DFT results

NbOBr2 in C2 was studied in MACE-MPA-0+D3(BJ) (machine-learned potential), where its E_form equals -1.78 eV atom⁻¹.